amorphous In-Ga-Zn oxide (In:Ga:Zn = 5:1:6), O atom (bonded to 3 In and 1 Zn; 3.53 Å from the defect) at interstitial H (charge -1; as a hydroxyl; nearest metals In at 2.2 Å, Zn at 2.4 Å, Zn at 2.5 Å, In at 2.5 Å and In at 2.9 Å); r2SCAN (remark: not checked against measurements; a learned potential made the glass; metals trap two of the electrons, and in HSE06 such forms are almost never as stable as charge +1; includes a lasting rearrangement of the glass; without the cell's charged background, about 0.2 eV higher per unit of positive charge; with the core hole its sign may differ); initial-state O 1s core-level binding energy shift relative to the O average in the defect-free film: 0.10 eV; O 1s BE shift (initial state only, same atom, defective minus pristine): -0.05 eV
low-density amorphous InGaZnO4 (4.75 g/cm³), Zn atom (neighbours O at 1.89, 1.91, 2.04 and 2.12 Å; nearest metal Ga at 3.05 Å; 2.32 Å from the defect) at interstitial H (charge +1; as a hydroxyl; nearest metals Zn at 2.3 Å, Zn at 2.4 Å, In at 2.6 Å, Zn at 2.7 Å and Ga at 2.9 Å); LAK ΔSCF on r2SCAN geometries (remark: not checked against measurements; a learned potential made the glass; without the cell's charged background, about 0.2 eV higher per unit of positive charge); Zn 2p binding energy relative to the average for zinc in the defect-free film: 0.12 eV
the fcc Ir(111) / about 10 Å of melt-quenched Ta3SiN2 / fcc Ir(111) junction, the lowest in energy of 3 small samples, listed from the bottom up, close-packed rows parallel, the two leads aligned; PBEsol (remark: the same calculation in r2SCAN missed its lab check; a learned potential made the glass); W_sep (rigid) at the weakest rigid cut: 4.28 J/m^2; relaxed work of separation at the weakest rigid cut: 4.12 J/m^2; rigid W_sep between the lower Ir and the Ta3SiN2: 5.80 J/m^2; rigid work of adhesion of the Ta3SiN2/top Ir interface: 6.28 J/m^2
Si in Fd-3m, interstitial Al at the Lomer edge dislocation, Burgers vector 1/2⟨110⟩, line along ⟨110⟩, glide plane (001), core structure: 5/7 ring, one defect per 15.4 Å of line; dielectric-dependent r2SCAN hybrid on r2SCAN geometries (remark: the same calculation in r2SCAN missed its lab check; the crystal between the cell's cores is strongly sheared); Eb to the dislocation (Eb > 0 attractive), EF at midgap, q_core = -1, q_bulk = +1: 1.54 eV
Pca2₁ HfO2 with Lu on 12.5% and Nb on 12.5% of the cation sites, σ = 0, Hf24Lu4Nb4O64 SQS (one configuration), monodomain, direction 1 = longest axis, direction 3 = +P defined from the fluorite structure; PBEsol (remark: not checked against measurements); elastic modulus C11: 356 GPa; elastic modulus C22: 377 GPa; elastic modulus C33: 366 GPa; elastic modulus C23: 125 GPa; elastic modulus C13: 107 GPa; elastic modulus C12: 138 GPa
reaction Rh(cod)(Cp)* → Rh(cyclo[CCHCHCHCH])(cod)* + H* on Rh(111) precovered with 1.3 (Cp) per nm², 1.57 nm² cell, cod: 1,5-cyclooctadiene; r2SCAN+rVV10//rev-vdW-DF2 (remark: the same calculation in rev-vdW-DF2 missed its lab check on clean surfaces' barriers; the slab's lower magnetic state isn't used); intrinsic activation energy of the surface step, from the adsorbed reactant: 0.34 eV; difference in gas-referenced transition-state energy between the covered and clean surfaces (covered − clean): 0.18 eV
beta-Si3N4 in P63/m, Zn on Si's site, charge -1, spin 1/2, about Cs symmetry, nucleus: Zn with 4 N at 1.91 to 1.99 Å, part of the defect, 1.99 Å from the atom with the most spin; PBEsol on HSE06 geometries (remark: the isotropic part lacks core polarization); ⁶⁷Zn isotropic hyperfine interaction A_iso: -10.2 MHz; ⁶⁷Zn anisotropic hyperfine constant b (A∥ = a + 2b): -2.72 MHz
In-Ga-Zn oxide (amorphous, 1:1:2 metal atomic ratio), O atom (neighbours Zn at 2.03 Å (which has 4 O), Zn at 2.11 Å (4 O), In at 2.11 Å (6 O), In at 2.32 Å (6 O)), pristine structure from quench run 4, 1 eV line broadening, absolute energy scale set by the measured peak of ZnO; r2SCAN with a full core hole (remark: not checked against measurements; a learned potential made the glass); cross section at the 1st of 4 maxima in the O K-edge NEXAFS spectrum: 1.07 Mb; O K-edge XAS peak cross-section (peak 2 of 4): 0.92 Mb; O K-edge XAS peak height (absolute cross section, 3rd of 4 peaks): 0.61 Mb; absolute height of the 4th of 4 oxygen K-edge XAS peaks: 0.35 Mb
electron-impact fragmentation of Sn(OH)2 gas into the positive ion Sn(OH)⁺ and the negative ion OH⁻; PBE0-D3(BJ)//ωB97X-D3(BJ) (remark: not checked against measurements); reaction threshold energy from thermochemistry at 0 K: 9.15 eV
Al in place of Hf at the 180° domain wall on (110) in polar orthorhombic (Pca21) Hf0.5Zr0.5O2, with the tetragonal pattern reversed and the polar layers in register, cations ordered in planes that alternate along c, charge -1, defect at (0.5, 0.5, 0) of the non-polar parent's cell, one defect per 74 Å² of wall; LDA on r2SCAN+rVV10 geometries (remark: not checked against measurements; uncorrected for its images' field, which can attract the wall); defect-to-DW binding energy (positive means attraction): 0.203 eV; abs(ΔE) between the two domains: 0.000 eV
cubic osmium monosilicide in No. 221, point defect Si_Os; r2SCAN + defect scattering theory (remark: not checked against measurements; spin-orbit coupling would change it); residual resistivity per atomic percent in the dilute limit: 10.8 μΩ cm per at.%
gas-phase dissociative electron attachment e⁻ + ZnEt2(thf) → ZnEt(thf) + C2H5⁻, thf: tetrahydrofuran; ωB97M-V//ωB97X-D3(BJ) (remark: not checked against measurements); reaction threshold energy from thermochemistry at 0 K: 3.19 eV
otherwise H-terminated Ge(110), band of the symmetric C-H stretch of CH3 bonded to Si (one mode per cell) at the reacting site after the step SiH3CH3(g) → SiH2CH3* + H* (at two bonded surface atoms (bare Ge and bare Ge)), lateral cell size 1.4 nm²; PBEsol (remark: not checked against measurements; the product may have lower forms); infrared band strength per cell for out-of-plane polarisation: 1.2 km/mol
amorphous HfO2 with 6.7×10¹⁴ OH/cm², reaction O-H* + HfCp(NMe2)3 → O-Hf(C5H5)(NMe2)2* + HNMe2 (HfCp(NMe2)3 = (cyclopentadienyl)tris(dimethylamido)hafnium) at a full inhibitor layer of iodoethane (bound by EtI → C2H5* + I*; 1.7 per nm²), less one molecule per cell,, at a gas pressure of 10 Pa, in a 1.19 nm² simulation cell; transition-state theory on HSE06-D3(BJ)//r2SCAN+rVV10 (remark: not checked against measurements; one patch of a glass that a learned potential made; with estimated vibrations); log10 of net reaction events per site per second at 150 °C, disregarding competing reactions: 4.1; log10 of net reaction events per site per second at 250 °C, disregarding competing reactions: 4.1; log10 of net reaction events per site per second at 350 °C, disregarding competing reactions: 3.3
amorphous SiO2 with 4.1×10¹⁴ OH/cm², reaction Mo(CO)6 → Mo(CO)5* + CO at a full inhibitor layer of methanesulfonic acid (bound by MeSO3H + OH* → CH3SO3* + H2O; 3.4 per nm²), at a gas pressure of 10 Pa, in a 1.45 nm² simulation cell; transition-state theory on ωB97M-V//r2SCAN+rVV10 (remark: not checked against measurements; one patch of a glass that a learned potential made; the slab has a lower form; with estimated vibrations); log10 of the first-order rate constant for reaction of the adsorbed species, in s⁻¹, at 250 °C: -5.3
clean TiSi2(001) with the C54 structure, HfCl4 adsorbed on a full inhibitor layer of butanethiol (bound by BuSH → C4H9S* + H*; 5.1 per nm²), at a gas pressure of 10 Pa, in a 1.57 nm² simulation cell; transition-state theory on optB88-vdW//r2SCAN+rVV10 (remark: not checked against measurements; the slab has a lower form; with estimated vibrations); log10 θ_mol,eq (fractional, non-reactive) at 250 °C: -8.1